Relaxed structures from a DFT study of In on Si's site next to interstitial Fe in Si (Fd-3m)

They can include metastable forms and reference structures, such as a clean host or a free molecule. Learned potentials proposed many of the starting structures, and made any amorphous part.

A periodic cell (FeInSi255, charge +1, net moment 4 μB), relaxed in HSE06:
257
Lattice="-10.8781 10.8781 10.8781 10.8781 -10.8781 10.8781 10.8781 10.8781 -10.8781" pbc="T T T"
Si 9.517 9.52 -9.511
Si 10.877 8.158 -8.155
Si 8.155 10.883 -8.156
Si 9.519 6.798 -6.796
Si 6.802 9.516 -6.799
Si 10.878 5.438 -5.438
Si 5.452 5.454 -5.439
Si 8.163 8.161 -5.439
Si 5.445 10.872 -5.437
Si 10.872 10.875 -5.441
Si 4.1 4.104 -4.079
Si 9.517 4.079 -4.079
Si 14.935 4.104 -4.079
Si 6.806 6.808 -4.078
Si 12.229 6.808 -4.08
Si 4.079 9.518 -4.079
Si 9.517 9.519 -4.079
Si 6.807 12.23 -4.081
Si 4.105 14.937 -4.08
Si 5.439 2.724 -2.722
Si 10.876 2.72 -2.721
Si 16.284 2.758 -2.716
Si 2.72 5.441 -2.719
Si 8.158 5.44 -2.721
Si 13.583 5.455 -2.72
Si 5.439 8.16 -2.718
Si 10.873 8.163 -2.72
Si 2.721 10.875 -2.716
Si 8.162 10.876 -2.718
Si 5.454 13.583 -2.716
Si 2.749 16.275 -2.711
Si 4.079 1.364 -1.362
Si 14.953 1.366 -1.358
Si 6.799 4.079 -1.362
Si 12.235 4.081 -1.363
Si 4.079 6.8 -1.359
Si 9.517 6.799 -1.363
Si 6.799 9.518 -1.36
Si 12.235 9.518 -1.36
Si 4.084 12.233 -1.358
Si 1.369 14.945 -1.347
Si 16.279 0.006 0.038
Si 21.734 0.014 0.002
Si 2.714 2.72 -0.005
Si 8.154 2.705 -0.015
Si 13.592 2.722 -0.001
Si -0.001 5.441 0.001
Si 5.438 5.437 -0.001
Si 10.876 5.438 -0.006
Si 2.716 8.157 -0.004
Si 8.159 8.158 -0.003
Si 0.004 10.875 0.002
Si 5.443 10.876 0.003
Si 2.729 13.587 0.01
Si 0.01 16.268 0.043
Si 9.518 4.059 1.334
Si 4.087 -1.358 1.368
Si 9.517 -1.36 1.359
Si 14.935 -1.362 1.382
Si 12.24 1.347 1.35
Si 1.357 1.362 1.358
Si 6.796 1.355 1.354
Si 17.674 1.366 1.364
Si -1.361 4.104 1.381
Si 4.075 4.079 1.356
Si 14.964 4.076 1.352
Si 1.358 6.8 1.359
Si 6.8 6.799 1.356
Si 12.234 6.799 1.355
Si -1.36 9.518 1.36
Si 4.07 9.52 1.351
Si 9.519 9.517 1.355
Si 1.361 12.233 1.365
Si 6.8 12.242 1.36
Si -1.362 14.931 1.39
Si 4.082 14.957 1.363
Si 1.359 17.677 1.366
Si 5.442 -2.721 2.723
Si 10.876 -2.719 2.719
Si 16.316 -2.717 2.722
Si 2.714 -0.002 2.717
Si 8.154 -0.003 2.717
Si 13.583 -0.004 2.734
Si -0.004 2.722 2.719
Si 5.428 2.708 2.709
Si 10.865 2.696 2.699
Si 16.318 2.722 2.724
Si 2.715 5.438 2.717
Si 8.149 5.397 2.689
Si 13.612 5.45 2.704
Si -2.72 5.455 2.734
Si 0 8.16 2.72
Si 5.425 8.156 2.706
Si 10.889 8.171 2.719
Si -2.718 10.874 2.723
Si 2.722 10.876 2.724
Si 8.182 10.895 2.714
Si 0.003 13.58 2.738
Si 5.443 13.599 2.724
Si -2.719 16.316 2.725
Si 2.721 16.316 2.723
Si 12.295 4.013 4.022
Si 9.525 6.749 4.023
Si 6.766 9.56 4.04
Si 4.079 -4.078 4.08
Si 9.517 -4.079 4.078
Si 14.96 -4.076 4.08
Si 1.358 -1.36 4.08
Si 6.8 -1.362 4.081
Si 12.229 -1.364 4.087
Si 14.966 1.347 4.076
Si -1.36 1.361 4.079
Si 4.073 1.354 4.078
Si 9.517 1.352 4.081
Si -4.077 4.081 4.081
Si 1.356 4.078 4.079
Si 6.785 4.067 4.069
Si -1.359 6.808 4.088
Si 4.072 6.799 4.079
Si -4.079 9.518 4.082
Si 1.359 9.518 4.08
Si -1.362 12.229 4.09
Si 4.08 12.24 4.081
Si -4.078 14.959 4.083
Si 1.36 14.957 4.082
Si 8.017 8.048 5.319
Si 5.437 -5.437 5.439
Si 10.88 -5.434 5.436
Si 2.718 -2.719 5.438
Si 8.158 -2.722 5.439
Si 13.598 -2.719 5.441
Si 5.436 -0.003 5.434
Si 10.873 -0.005 5.444
Si -2.719 2.72 5.44
Si 2.7 2.702 5.435
Si 8.144 2.715 5.428
Si -5.434 5.438 5.441
Si -0.002 5.438 5.439
Si 5.395 5.39 5.428
Si 10.94 5.359 5.376
Si -2.72 8.163 5.444
Si 2.715 8.158 5.44
Si 0.001 10.875 5.444
Si -2.72 13.597 5.441
Si 2.719 13.601 5.442
Si 13.618 2.696 5.451
Si 5.436 10.892 5.461
Si 9.519 -6.79 6.798
Si 6.797 -4.079 6.799
Si 12.239 -4.079 6.799
Si 4.078 -1.36 6.798
Si 9.518 -1.365 6.799
Si 1.348 1.351 6.8
Si 6.798 1.351 6.798
Si 12.235 1.352 6.8
Si -1.36 4.079 6.799
Si 4.048 4.053 6.8
Si 9.522 4.059 6.794
Si 12.293 6.749 6.792
Si -4.077 6.799 6.8
Si 1.356 6.798 6.797
Si 6.718 6.751 6.798
Fe 9.543 6.882 6.773
Si -6.794 9.517 6.797
Si -1.361 9.519 6.799
Si 4.071 9.52 6.799
In 9.519 9.645 6.798
Si -4.081 12.238 6.799
Si 1.359 12.239 6.798
Si 6.763 12.289 6.817
Si 5.423 2.7 8.148
Si 10.873 -8.155 8.153
Si 8.157 -5.434 8.159
Si 5.438 -2.719 8.157
Si 10.878 -2.722 8.159
Si 2.715 -0.004 8.156
Si 8.162 -0.005 8.154
Si -0.003 2.719 8.159
Si 10.889 2.715 8.172
Si -2.719 5.44 8.158
Si 2.713 5.438 8.157
Si 8.113 5.405 8.204
Si -5.437 8.158 8.157
Si -0.001 8.161 8.153
Si 5.43 8.174 8.171
Si -2.722 10.876 8.155
Si 2.717 10.883 8.161
Si 10.997 8.048 8.3
Si 8.032 10.995 8.285
Si 6.795 -6.788 9.521
Si 12.234 -6.797 9.515
Si 4.075 -4.076 9.517
Si 9.518 -4.079 9.52
Si 6.806 -1.364 9.511
Si 12.236 -1.362 9.516
Si -1.361 1.36 9.52
Si 4.073 1.35 9.52
Si 9.518 1.351 9.518
Si -4.078 4.079 9.517
Si 1.356 4.081 9.517
Si -6.796 6.8 9.516
Si -1.362 6.808 9.51
Si 4.074 6.798 9.516
Si -4.08 9.518 9.517
Si 1.36 9.516 9.514
Si -1.359 12.23 9.509
Si 9.499 -9.467 9.553
Si 6.765 4.028 9.551
Si 9.519 6.751 9.599
Si 6.752 9.537 9.564
Si -9.48 9.56 9.551
Si 8.154 -8.12 10.911
Si 5.439 -5.43 10.877
Si 2.719 -2.716 10.876
Si 8.16 -2.719 10.879
Si 0.004 0.003 10.877
Si 5.453 -0.003 10.863
Si -2.718 2.724 10.877
Si 2.719 2.723 10.873
Si 8.168 2.7 10.894
Si -5.439 5.437 10.879
Si 5.434 5.446 10.882
Si -0.001 5.454 10.864
Si -8.146 8.156 10.891
Si -2.721 8.16 10.877
Si 2.716 8.161 10.879
Si 8.145 8.174 10.886
Si -5.442 10.876 10.873
Si -0.003 10.872 10.872
Si 6.799 -4.076 12.241
Si 4.101 -1.361 12.216
Si 1.362 1.366 12.233
Si 6.796 1.35 12.244
Si -1.361 4.104 12.216
Si 4.078 4.078 12.239
Si -4.08 6.8 12.237
Si 1.358 6.802 12.234
Si 6.8 6.798 12.243
Si 5.44 -2.716 13.597
Si 2.757 0.007 13.559
Si 5.444 2.723 13.597
Si 0.004 2.759 13.564
Si -2.721 5.441 13.596
Si 2.723 5.449 13.594
Si 1.405 -1.34 14.911
Si -1.341 1.412 14.922
Si 4.083 -4.079 14.961
Si 4.083 1.366 14.954
Si -4.077 4.081 14.961
Si 1.365 4.091 14.951
Si 0.126 0.118 16.19
Si 2.719 -2.708 16.305
Si 5.439 0.003 16.313
Si -2.715 2.724 16.322
Si 2.752 2.759 16.312
Si 1.395 1.412 17.658
Si 2.725 0.017 19.012

A periodic cell (FeInSi255, net moment 3 μB), relaxed in HSE06:
257
Lattice="-10.8781 10.8781 10.8781 10.8781 -10.8781 10.8781 10.8781 10.8781 -10.8781" pbc="T T T"
Si 8.209 10.878 -8.159
Si 6.837 9.499 -6.779
Si 10.881 5.438 -5.439
Si 8.179 8.134 -5.415
Si 5.473 10.9 -5.381
Si 14.954 4.079 -4.08
Si 6.789 6.792 -4.072
Si 12.239 6.813 -4.093
Si 9.526 9.525 -4.072
Si 4.074 14.976 -4.061
Si 6.84 12.244 -4.046
Si 10.873 2.723 -2.722
Si 2.719 5.418 -2.698
Si 8.158 5.437 -2.718
Si 13.597 5.46 -2.741
Si 5.435 8.163 -2.719
Si 10.881 8.159 -2.719
Si 2.719 10.877 -2.719
Si 8.181 10.88 -2.694
Si 5.44 13.599 -2.718
Si 2.72 16.331 -2.706
Si 4.079 1.358 -1.361
Si 14.95 1.364 -1.355
Si 6.791 4.081 -1.361
Si 12.237 4.112 -1.392
Si 17.667 4.087 -1.367
Si 4.076 6.799 -1.359
Si 9.516 6.803 -1.361
Si 14.954 6.8 -1.36
Si 6.799 9.52 -1.358
Si 4.08 12.237 -1.361
Si 1.361 14.954 -1.362
Si 1.361 4.065 -1.346
Si 5.439 0 -0.001
Si 2.722 2.712 0.008
Si 8.15 2.724 -0.004
Si 13.58 2.758 -0.038
Si 0.003 5.44 0
Si 5.435 5.443 0
Si 10.873 5.442 -0.003
Si 16.313 5.44 0.004
Si 2.717 8.16 -0.001
Si 8.156 8.161 0.001
Si 13.595 8.158 0.001
Si 5.438 10.878 0
Si 2.72 13.596 -0.002
Si 8.157 13.597 0.002
Si 0.005 16.312 -0.001
Si 17.716 1.38 1.34
Si 12.136 1.469 1.25
Si -1.347 20.382 1.345
Si 4.081 -1.358 1.361
Si 9.52 -1.355 1.364
Si 1.363 1.356 1.364
Si 6.797 1.361 1.359
Si -1.352 4.087 1.367
Si 4.079 4.08 1.361
Si 9.484 4.109 1.358
Si 14.95 4.075 1.355
Si 1.361 6.801 1.361
Si 6.784 6.812 1.359
Si 12.235 6.798 1.358
Si -1.359 9.52 1.36
Si 4.075 9.521 1.359
Si 9.519 9.518 1.361
Si 1.364 12.233 1.358
Si 6.797 12.236 1.36
Si -1.345 14.941 1.357
Si 4.079 14.955 1.359
Si 1.364 17.673 1.358
Si 5.439 -2.72 2.72
Si 2.723 0 2.72
Si 8.154 0 2.72
In 13.537 -0.001 2.719
Fe 16.281 0 2.72
Si 0.007 2.722 2.72
Si 5.439 2.72 2.719
Si 10.836 2.751 2.699
Si 16.351 2.777 2.741
Si 2.721 5.441 2.72
Si 13.598 5.44 2.718
Si -2.697 5.464 2.721
Si 8.136 5.459 2.718
Si 0.008 8.168 2.719
Si 5.431 8.167 2.72
Si 10.877 8.157 2.72
Si -2.72 10.878 2.72
Si 2.719 10.878 2.72
Si 8.158 10.878 2.719
Si 0.008 13.588 2.72
Si 5.431 13.589 2.719
Si -2.697 16.292 2.718
Si 2.721 16.315 2.719
Si 0.007 19.034 2.719
Si 4.079 -4.08 4.078
Si 14.95 -4.075 4.084
Si 1.363 -1.356 4.075
Si 6.797 -1.361 4.08
Si -1.347 1.374 4.094
Si 4.081 1.358 4.078
Si 9.52 1.355 4.075
Si -4.038 4.112 4.086
Si 1.363 4.083 4.081
Si 6.798 4.08 4.079
Si 12.222 4.083 4.063
Si -1.345 6.815 4.082
Si 4.079 6.801 4.08
Si 9.513 6.801 4.078
Si 1.364 9.523 4.081
Si 6.797 9.52 4.079
Si -1.359 12.237 4.079
Si 4.075 12.235 4.08
Si 6.784 14.944 4.08
Si -4.079 14.955 4.078
Si 1.361 14.955 4.078
Si -1.352 17.669 4.072
Si 12.136 -1.47 4.189
Si 15.054 1.5 4.219
Si 10.873 -5.442 5.442
Si 2.722 -2.712 5.431
Si 8.15 -2.724 5.443
Si 0.007 0.001 5.442
Si 5.439 0 5.44
Si -2.708 2.73 5.449
Si 2.72 2.715 5.434
Si 8.16 2.715 5.435
Si -5.438 5.44 5.44
Si 0.005 5.444 5.44
Si 5.438 5.437 5.438
Si 10.874 5.44 5.436
Si -2.721 8.16 5.438
Si 2.721 8.16 5.441
Si 8.157 8.16 5.437
Si -0.001 10.878 5.441
Si 5.438 10.878 5.439
Si -2.722 13.597 5.437
Si 2.717 13.596 5.44
Si 8.156 13.595 5.438
Si 5.435 16.313 5.439
Si 13.58 -2.758 5.477
Si 10.836 -0.021 5.47
Si 13.561 2.76 5.479
Si 14.954 -6.8 6.799
Si 6.791 -4.081 6.8
Si 12.237 -4.112 6.832
Si 4.079 -1.359 6.8
Si 9.484 -1.362 6.828
Si 14.949 -1.364 6.795
Si 12.222 1.343 6.802
Si 1.363 1.361 6.802
Si 6.798 1.359 6.799
Si -1.35 4.087 6.807
Si 4.08 4.071 6.79
Si 9.518 4.076 6.795
Si -4.08 6.8 6.8
Si 1.361 6.802 6.801
Si 6.798 6.797 6.797
Si 12.24 6.797 6.796
Si -6.799 9.517 6.797
Si -1.365 9.52 6.797
Si 4.081 9.519 6.8
Si 9.533 9.516 6.782
Si -4.094 12.238 6.785
Si 1.357 12.24 6.8
Si 6.799 12.236 6.797
Si -1.362 14.958 6.795
Si 2.72 5.425 8.144
Si -2.742 10.879 8.138
Si 8.181 10.876 8.133
Si 10.881 -8.159 8.158
Si 8.158 -5.437 8.157
Si 5.435 -2.72 8.162
Si 10.873 -2.723 8.161
Si 2.721 0 8.161
Si 8.136 -0.001 8.179
Si 0.005 2.72 8.164
Si 5.438 2.718 8.157
Si 10.874 2.716 8.16
Si -2.719 5.442 8.162
Si 8.159 5.436 8.155
Si -5.44 8.16 8.16
Si -0.004 8.162 8.158
Si 5.44 8.157 8.158
Si 10.883 8.157 8.153
Si -8.157 10.878 8.156
Si 2.72 10.879 8.158
Si -5.443 13.598 8.155
Si 5.435 13.593 8.158
Si 9.516 -4.08 9.522
Si 1.361 -1.358 9.52
Si 6.784 -1.36 9.532
Si 12.235 -1.362 9.518
Si -1.345 1.362 9.535
Si 4.079 1.361 9.52
Si 9.513 1.358 9.52
Si -4.08 4.081 9.52
Si 1.361 4.081 9.521
Si 6.798 4.078 9.517
Si -6.798 6.807 9.527
Si -1.36 6.802 9.522
Si 4.074 6.78 9.5
Si 9.528 6.791 9.51
Si -9.515 9.517 9.515
Si -4.08 9.519 9.518
Si 1.344 9.535 9.515
Si 6.841 9.512 9.486
Si -1.394 12.24 9.489
Si 2.683 8.118 10.838
Si -0.042 10.899 10.847
Si 5.473 10.856 10.821
Si 8.179 -8.134 10.854
Si 8.156 -2.719 10.881
Si 0.008 0 10.888
Si 5.431 0.001 10.887
Si 10.877 0 10.877
Si 2.72 2.721 10.88
Si 8.157 2.718 10.879
Si -5.44 5.441 10.88
Si -0.004 5.438 10.881
Si 5.44 5.438 10.877
Si 8.17 8.149 10.868
Si -8.158 8.163 10.883
Si -2.718 8.163 10.883
Si -10.871 10.877 10.875
Si 4.176 9.378 12.097
Si 6.799 -4.077 12.239
Si 4.075 -1.361 12.241
Si 1.364 1.362 12.243
Si 6.797 1.359 12.24
Si -1.365 4.077 12.239
Si 4.081 4.08 12.238
Si -4.08 6.798 12.238
Si 6.841 6.766 12.232
Si 1.344 6.795 12.254
Si 5.438 -2.719 13.598
Si 2.719 0 13.598
Si -0.001 2.721 13.597
Si 5.438 2.719 13.598
Si -2.742 5.419 13.599
Si 2.719 5.438 13.599
Si -0.042 8.127 13.618
Si 5.473 8.101 13.576
Si 4.081 -4.08 14.957
Si 1.364 -1.362 14.953
Si 6.797 -1.359 14.955
Si -1.359 1.36 14.956
Si 4.075 1.361 14.954
Si 1.357 4.08 14.959
Si -1.394 6.769 14.959
Si 2.72 -2.721 16.316
Si 0.008 0 16.307
Si 5.431 -0.001 16.308
Si 2.717 2.72 16.316
Si 5.435 5.438 16.313
Si 1.361 1.358 17.675
Si -1.362 4.075 17.678
Si -1.352 1.353 20.389

A periodic cell (FeInSi255, charge +1, net moment 4 μB), relaxed in DD-r2SCAN (8.5% exact exchange):
257
Lattice="-10.8755 10.8755 10.8755 10.8755 -10.8755 10.8755 10.8755 10.8755 -10.8755" pbc="T T T"
Si 9.514 9.519 -9.508
Si 10.873 8.157 -8.153
Si 8.153 10.881 -8.153
Si 9.517 6.797 -6.794
Si 6.8 9.515 -6.797
Si 10.875 5.437 -5.436
Si 5.45 5.453 -5.437
Si 8.16 8.16 -5.437
Si 5.443 10.87 -5.434
Si 10.869 10.873 -5.438
Si 4.098 4.103 -4.078
Si 9.514 4.079 -4.078
Si 14.932 4.103 -4.077
Si 6.803 6.807 -4.077
Si 12.225 6.807 -4.079
Si 4.078 9.516 -4.077
Si 9.514 9.518 -4.078
Si 6.804 12.229 -4.079
Si 4.1 14.937 -4.078
Si 5.437 2.723 -2.721
Si 10.873 2.72 -2.72
Si 16.281 2.757 -2.715
Si 2.719 5.441 -2.717
Si 8.155 5.439 -2.719
Si 13.579 5.454 -2.718
Si 5.437 8.158 -2.717
Si 10.87 8.162 -2.719
Si 2.72 10.874 -2.714
Si 8.158 10.874 -2.716
Si 5.45 13.582 -2.714
Si 2.742 16.276 -2.711
Si 4.076 1.363 -1.361
Si 14.948 1.366 -1.357
Si 6.797 4.079 -1.361
Si 12.231 4.081 -1.362
Si 4.078 6.799 -1.358
Si 9.514 6.798 -1.361
Si 6.797 9.517 -1.359
Si 4.082 12.231 -1.357
Si 1.367 14.942 -1.346
Si 16.274 0.007 0.038
Si 21.729 0.012 0
Si 2.713 2.72 -0.004
Si 8.151 2.707 -0.013
Si 13.588 2.723 0
Si -0.002 5.441 0.001
Si 5.437 5.436 0
Si 10.872 5.438 -0.004
Si 2.716 8.155 -0.002
Si 8.157 8.157 -0.001
Si 0.004 10.873 0.003
Si 5.441 10.874 0.004
Si 2.727 13.584 0.011
Si 0.009 16.266 0.043
Si 5.437 16.312 0.001
Si 9.515 4.061 1.337
Si 4.084 -1.356 1.367
Si 9.514 -1.359 1.359
Si 14.931 -1.36 1.382
Si 12.237 1.348 1.351
Si 1.356 1.361 1.357
Si 6.794 1.356 1.355
Si 17.669 1.366 1.364
Si -1.361 4.103 1.38
Si 4.073 4.079 1.357
Si 14.96 4.076 1.352
Si 1.357 6.799 1.359
Si 6.799 6.799 1.358
Si 12.231 6.798 1.355
Si -1.36 9.516 1.361
Si 4.07 9.519 1.353
Si 9.517 9.515 1.356
Si 1.36 12.23 1.366
Si 6.798 12.239 1.361
Si -1.363 14.929 1.39
Si 4.08 14.954 1.364
Si 1.358 17.673 1.367
Si 5.439 -2.72 2.721
Si 10.872 -2.718 2.719
Si 16.311 -2.716 2.722
Si 2.712 -0.001 2.716
Si 8.151 -0.002 2.717
Si 13.579 -0.003 2.734
Si -0.004 2.721 2.718
Si 5.426 2.709 2.71
Si 10.862 2.697 2.699
Si 16.313 2.723 2.725
Si 2.714 5.437 2.717
Si 8.148 5.4 2.695
Si 13.609 5.45 2.704
Si -2.72 5.454 2.733
Si -0.001 8.158 2.72
Si 5.425 8.154 2.709
Si 10.886 8.169 2.722
Si -2.718 10.873 2.722
Si 2.721 10.874 2.725
Si 8.18 10.892 2.715
Si 0.003 13.578 2.738
Si 5.442 13.596 2.724
Si -2.719 16.313 2.725
Si 2.72 16.312 2.723
Si 12.291 4.015 4.021
Si 9.528 6.749 4.033
Si 6.772 9.552 4.045
Si 4.078 -4.076 4.08
Si 9.514 -4.077 4.077
Si 14.956 -4.074 4.08
Si 1.357 -1.359 4.079
Si 6.797 -1.361 4.079
Si 12.226 -1.362 4.087
Si 14.962 1.348 4.076
Si -1.36 1.362 4.079
Si 4.071 1.355 4.077
Si 9.514 1.353 4.081
Si -4.077 4.081 4.081
Si 1.355 4.077 4.078
Si 6.783 4.067 4.07
Si -1.36 6.807 4.087
Si 4.071 6.797 4.079
Si -4.079 9.517 4.081
Si 1.358 9.517 4.08
Si -1.362 12.227 4.089
Si 4.08 12.236 4.081
Si -4.078 14.956 4.082
Si 1.359 14.953 4.082
Si 8.02 8.041 5.333
Si 5.436 -5.435 5.439
Si 10.877 -5.432 5.435
Si 2.717 -2.717 5.438
Si 8.155 -2.72 5.438
Si 13.594 -2.718 5.44
Si 5.434 -0.003 5.433
Si 10.869 -0.004 5.443
Si -2.719 2.72 5.44
Si 2.699 2.703 5.435
Si 8.142 2.715 5.428
Si -5.434 5.438 5.44
Si -0.003 5.437 5.438
Si 5.394 5.391 5.428
Si 10.933 5.354 5.379
Si -2.72 8.162 5.443
Si 2.714 8.157 5.439
Si 0 10.873 5.443
Si -2.721 13.594 5.44
Si 2.719 13.597 5.442
Si 13.613 2.697 5.45
Si 5.437 10.887 5.459
Si 9.516 -6.788 6.796
Si 6.795 -4.077 6.798
Si 12.235 -4.077 6.799
Si 4.076 -1.359 6.797
Si 9.515 -1.364 6.798
Si 1.348 1.351 6.799
Si 6.795 1.352 6.798
Si 12.232 1.353 6.799
Si -1.361 4.079 6.799
Si 4.047 4.053 6.8
Si 9.522 4.057 6.791
Si 12.279 6.749 6.785
Si -4.077 6.798 6.799
Si 1.356 6.797 6.796
Si 6.715 6.752 6.798
Fe 9.552 6.861 6.76
Si -6.794 9.515 6.796
Si -1.361 9.518 6.799
Si 4.07 9.519 6.798
In 9.516 9.634 6.797
Si -4.081 12.236 6.798
Si 1.358 12.237 6.797
Si 6.763 12.284 6.816
Si 5.424 2.704 8.147
Si 10.87 -8.152 8.152
Si 8.155 -5.433 8.157
Si 5.436 -2.718 8.156
Si 10.875 -2.72 8.158
Si 2.715 -0.002 8.155
Si 8.16 -0.004 8.153
Si -0.003 2.719 8.158
Si 10.885 2.715 8.171
Si -2.719 5.439 8.157
Si 2.712 5.438 8.156
Si 8.121 5.418 8.192
Si -5.437 8.157 8.156
Si -0.002 8.16 8.152
Si 5.427 8.174 8.171
Si -2.722 10.874 8.154
Si 2.715 10.881 8.16
Si 10.98 8.041 8.292
Si 8.032 10.988 8.28
Si 9.497 -9.467 9.55
Si 6.794 -6.786 9.519
Si 12.23 -6.795 9.513
Si 4.073 -4.074 9.516
Si 9.515 -4.077 9.518
Si 1.357 -1.359 9.516
Si 6.804 -1.362 9.509
Si 12.233 -1.361 9.515
Si -1.361 1.36 9.518
Si 4.073 1.353 9.518
Si 9.515 1.352 9.517
Si 6.773 4.037 9.54
Si -4.078 4.079 9.516
Si 1.355 4.081 9.515
Si -6.796 6.799 9.514
Si -1.362 6.807 9.509
Si 4.072 6.797 9.515
Si -4.08 9.517 9.516
Si 1.359 9.515 9.512
Si -9.484 9.552 9.54
Si -1.36 12.229 9.509
Si 9.515 6.752 9.598
Si 6.75 9.536 9.562
Si 8.152 -8.119 10.907
Si 5.437 -5.427 10.875
Si 2.718 -2.714 10.874
Si 8.157 -2.718 10.877
Si 0.003 0.003 10.876
Si 5.451 -0.001 10.862
Si -2.717 2.723 10.876
Si 2.719 2.724 10.87
Si 8.165 2.703 10.889
Si 5.436 5.444 10.877
Si -0.001 5.453 10.863
Si -8.147 8.154 10.887
Si -2.722 8.158 10.875
Si 2.715 8.16 10.877
Si 8.142 8.174 10.885
Si -5.442 10.874 10.871
Si -0.004 10.87 10.87
Si 6.797 -4.074 12.239
Si 4.099 -1.359 12.214
Si 1.362 1.367 12.23
Si 6.794 1.353 12.24
Si -1.361 4.103 12.215
Si 4.078 4.078 12.234
Si -4.081 6.799 12.234
Si 1.357 6.801 12.232
Si 6.797 6.797 12.24
Si 5.438 -2.714 13.594
Si 2.756 0.009 13.557
Si 5.442 2.724 13.594
Si 0.004 2.758 13.563
Si -2.721 5.441 13.593
Si 2.723 5.448 13.59
Si 1.404 -1.337 14.909
Si -1.341 1.411 14.92
Si 1.365 4.091 14.947
Si 4.082 -4.077 14.957
Si 4.083 1.367 14.951
Si -4.076 4.08 14.958
Si 0.122 0.114 16.191
Si 2.716 -2.707 16.302
Si 5.437 0.003 16.309
Si -2.715 2.723 16.318
Si 2.75 2.758 16.309
Si 1.392 1.411 17.654
Si 2.722 0.016 19.008
